[r2SCAN+rVV10] Cu2SiTe3 [Cc, monoclinic], neutral copper vacancy: total magnetic moment difference (cell with one vacancy minus perfect cell) = 0.00 Bohr magnetons
[DFT-r2SCAN] lutetium titanium oxide Lu4Ti3O12 [P-1, triclinic], (111) slab: γ_surf = 0.90 J/m^2
[r2SCAN (on a learned potential's structures, which DFT didn't relax again where its forces were small, with any size correction from that potential's own relaxations)] magnesium zinc oxide Mg2ZnO3 [Immm, orthorhombic], ion: Li, by: interstitial, directions: 1: migration energy E_m of Li_i along the easiest route = 1.099 eV
[the study of doping limits (r2SCAN, against HSE06's band edges)] arsenopyrite-type RhP2 [P21/c]: n-type doping limit (E_CBM − E_F) = -0.88 eV, E_F − E_V at the p-type doping limit = -1.17 eV
[r2SCAN+U] perovskite DyVO3: formation enthalpy = -3.32 eV per atom
[DFT-r2SCAN] indium zirconium nitride InZr4N3 [P63/mmc, hexagonal]: calculated density = 7.36 g/cm³, energy above the convex hull of competing phases = -3 meV per atom, cohesive energy E_c = 6.52 eV per atom, electronic density of states at the Fermi level N(E_F) = 0.25 per eV per atom
[DFT-r2SCAN] orthorhombic GdVO3: calculated density = 7.40 g/cm³, cohesive energy E_c = 6.69 eV per atom; vs measured: density = 7.41 g/cm³ (perovskite, from unit-cell volume)
[DFT-HSE06] Ta4Nb7AsO28F4 [Cmm2, orthorhombic]: calculated electronic band gap = 3.17 eV
[r2SCAN+U] manganese gallium oxide Mn3Ga2O8 [C2/m, monoclinic]: net spin moment = 0.00 μB/atom
[DFT-r2SCAN] Sc3Co [Cmcm], no spin: average volume per atom = 20.3 Å3/atom
[a hydrogen-like model (on r2SCAN+rVV10's band mass)] Ag2InGaTe2Se2 [C2, monoclinic], sodium at an interstitial site (remark: a hydrogen-like estimate): donor ionization energy ΔE_D from the conduction band edge = 0.01 eV, distance of the deepest charge transition level from the closer band edge = 0.01 eV
[DFT-r2SCAN] Co8Pt [I4/mmm]: largest site-resolved magnetic moment = 2.01 Bohr magnetons, magnetization = 1.75 T, abs(P(E_F)) = 62 %, FM stabilisation energy against the most favourable competing order = 213 meV per magnetic atom
[band alignment in G0W0 (on r2SCAN's bands)] Sn6GeO8 [F-43m], (110) surface: IP (G0W0) = 6.11 eV, G0W0 electron affinity = 3.27 eV, G₀W₀ VBO for holes coming from rutile TiO2 = -2.07 eV, G_0W_0 min(CBO, VBO) vs. rutile TiO2 = -2.07 eV, electron barrier height Φ_e from rutile-phase TiO2 for the most stable surface in G0W0 = 1.51 eV
[DFT-r2SCAN] lutetium nickel arsenide LuNi4As [Cmmm, orthorhombic]: average volume per atom = 13.4 Å3/atom
[DFT-PBEsol] niobium germanide Nb3Ge2 [P4/mbm, tetragonal]: shear modulus μ = 98 GPa, Young's modulus of elasticity = 250 GPa
[DFT-r2SCAN] Ca2Ga3 intermetallic [Fdd2, orthorhombic], (131) slab: γ_surf = 0.90 J/m^2
[DFT-r2SCAN] PrPd5Al2 intermetallic [I4/mmm, tetragonal]: formation enthalpy = -0.90 eV per atom
[DFT-r2SCAN] GdMnAl4 intermetallic [Pmma, orthorhombic]: largest site-resolved magnetic moment = 7.18 Bohr magnetons, magnetization = 0.58 T, abs(P(E_F)) = 69 %, FM stabilisation energy against the most favourable competing order = -67 meV per magnetic atom
[DFT-r2SCAN] PbGaO(BO3) [Pnma, orthorhombic], neutral oxygen vacancy, O-rich: formation energy E_f = 4.88 eV
[DFT-r2SCAN] MgZn7In8P8S8 [P1], (2-14) surface: γ_surf = 0.58 J/m^2
[PET-MAD, on structures that it relaxed and DFT didn't] hafnium nitride Hf4N5 [I4/m, tetragonal], (001) slab (remark: on (001), O next to Hf, H to Hf and N): energy barrier for H2O(ads) dissociation from a machine learning force field (MLFF), with structures optimised by the same model = 0.10 eV, transition-state energy for H2O dissociation (MLIP energies and geometries) = -0.83 eV
[DFT-r2SCAN] TaW intermetallic [Cmmm, orthorhombic]: B_0 = 256 GPa
[DFT-r2SCAN] Ti7Pt3 intermetallic [C2/m, monoclinic]: average volume per atom = 16.1 Å3/atom
[r2SCAN+D4] SiTe (silicon monotelluride) [Fmmm, orthorhombic]: average volume per atom = 33.1 Å3/atom
[DFT-r2SCAN] BaMg2 intermetallic [P63/mmc, hexagonal]: calculated density = 3.04 g/cm³, energy above the convex hull of competing phases = -25 meV per atom, cohesive energy E_c = 1.91 eV per atom, electronic density of states at the Fermi level N(E_F) = 0.82 per eV per atom
[DFT-r2SCAN] YMoN2 [Pnma], (103) surface: γ_surf = 1.79 J/m^2
[DFT-r2SCAN] L10 CrPt [P4/mmm, tetragonal]: calculated density = 14.36 g/cm³, energy above the convex hull of competing phases = -113 meV per atom, cohesive energy E_c = 5.06 eV per atom, electronic density of states at the Fermi level N(E_F) = 0.55 per eV per atom
[DFT-r2SCAN] platinum indium selenide Pt2InSe3 [P-3m1, trigonal]: calculated density = 9.47 g/cm³, energy above the convex hull of competing phases = 13 meV per atom, cohesive energy E_c = 4.07 eV per atom, electronic density of states at the Fermi level N(E_F) = 0.23 per eV per atom
[GLLB-SC] Ca2H3Br [P-3m1, trigonal]: calculated minimum direct gap minus fundamental gap from GLLB-SC = 0.31 eV
[DFT-r2SCAN] GdPd2Al3 intermetallic [P6/mmm, hexagonal], (20-21) slab: E_vac − E_F = 4.00 eV
[r2SCAN+rVV10] cesium tin telluride Cs3SnTe3 [C2/c, monoclinic], (201) slab: γ_surf = 0.32 J/m^2
[r2SCAN+rVV10] RbY2CuS4 [Cmcm]: calculated density = 4.09 g/cm³, energy above the convex hull of competing phases = -24 meV per atom, cohesive energy E_c = 5.17 eV per atom